Calculated properties

Formula, Space group, System, Functional, Remark, Result, measured
MgZnSnO₄, #74, -, rigid-ion Morse (force field), without LO-TO splitting, ω_max(Γ) 837 cm⁻¹, -
YFeTeO₆, #163, -, PBE+U, -, atomic volume 12.8 Å^3/atom, -
AgAl₅Se₈, #216, biaxially strained by -3% in the (001) plane, GGA-PBE, -, atomic volume 24.1 Å^3/atom, -
vanadium nitride, #139, at the lattice parameters of CrN, GGA-PBE, -, mean nearest-neighbour distance 2.058 Å; average distance from the V site to its 6 nearest neighbors 2.068 Å, -
CuPt-ordered Ga₀.₅Al₀.₅As, -, -, PET-OMAD-S+D3(BJ) (machine-learned potential), -, shear modulus (VRH average) 36.98 GPa; polycrystalline Young's modulus (Hill) 94.45 GPa; ν_VRH 0.277; empirically predicted hardness HV 5.584 GPa; polycrystalline P-wave velocity 5.093 km/s; polycrystalline transverse sound velocity 2.829 km/s, -
HCoO2, Pmn21, on the lattice of HFeO2, HSE03, -, theoretical min. direct gap 2.274 eV, -
W₃NbGe₂Si₆, #12, -, GGA-PBE, -, volumetric mass density 9.224 g/cm³; mean nearest-neighbour distance 2.651 Å; cell parameter a 8.684 Å; unit-cell edge length b 3.272 Å; lattice parameter c 12.71 Å; conventional unit-cell parameter β 107.2 degrees, -
Sn₄Ge₃Si₅, #8, biaxially strained by +1% in the (100) plane, GFN1-xTB (tight binding), -, strain-induced change in total energy 1.347 meV atom⁻¹; mean in-plane stress σ∥ (positive = tensile) 0.764 GPa, -
cubic antiperovskite Ba3NSb, Pm-3m, -, r²SCAN, -, atomic volume 33.5 Å^3/atom, -
rhombohedral BTO, -, -, GW (G0W0@LDA), -, theoretical bandgap energy 3.98 eV, BaTiO3 (P4mm): band gap = 3.4 eV
Pb₂ZrHfO₆, #123, -, GGA-PBE, -, volumetric mass density 8.914 g/cm³; mean nearest-neighbour distance 2.259 Å; cell parameter a 4.173 Å; lattice parameter c 8.346 Å; average distance from the Hf site to its 6 nearest neighbors 2.086 Å, -
ordered PtGe₀.₁₂₅Si₀.₈₇₅, #6, biaxially strained by -1.5% in the (010) plane, r²SCAN, -, longest Pt bond length in the first coordination shell 2.977 Å; lattice strain perpendicular to the (010) planes 1.838 %, -
Li2MgFeF7, Ima2, -, PBE+U, -, cell parameter a 10.59 Å; unit-cell edge length b 6.816 Å; lattice parameter c 7.506 Å, -
AlGaPSb, #6, -, HSE06@PBE, -, theoretical min. direct gap 1.127 eV, -
HfSi₃O₈, #10, at the lattice parameters of GeSi₃O₈, r²SCAN, -, theoretical min. direct gap 2.264 eV, -
Mo3ReS5Se3, P3m1, -, HSE, -, theoretical bandgap energy 0.00 eV, -
1T-TiTe2, P-3m1, on the lattice of HfTe2, PBE+D3(BJ), -, mean nearest-neighbour distance 2.798 Å; average distance from the Ti site to its 6 nearest neighbors 2.798 Å, -
ordered PbS₀.₅Te₀.₅, #129, external pressure of 3 GPa, r²SCAN+rVV10, -, theoretical min. direct gap 0.377 eV, -
HfTaWC, #187, -, GGA-PBEsol, -, density of states N(E) averaged over approximately EF ± 0.2 eV 0.868 states/eV per atom, -
CuInC₂O₆, #148, "(0001) biaxial strain, ε∥ = +2.25%, ε⊥ = 0", GGA-PBEsol, -, theoretical bandgap energy 0.17 eV, -
ordered W₀.₅Mo₀.₅S₂, -, "2D sheet, biaxial in-plane strain ε = +1.5%", Stillinger-Weber (force field), -, strain-induced change in total energy 5.532 meV atom⁻¹; mean in-plane 2D stress (positive = tensile) 2.018 N/m, -
PbZnS2, P63mc, -, r²SCAN+rVV10, without LO-TO splitting, ω_max(Γ) 354 cm⁻¹, -
HfN, P63/mmc, -, PET-MAD-S 1.6 (machine-learned potential), -, lowest optical phonon frequency at Γ (imaginary shown as negative) 131.8 cm⁻¹, -
CsKSnCl₆, #129, -, DFT-LDA, -, me* 0.47 mₑ, -